Calculated properties

HSE06 run on SnGe4Si (Imm2), at 1.5 GPa finished: cell length a = 4.061 angstrom, cell length b = 4.072 angstrom, lattice parameter c = 17.26 angstrom, ρ = 5.087 g/cc, average nearest-neighbour interatomic distance = 2.464 angstrom, d_min(Sn–first shell) = 2.552 angstrom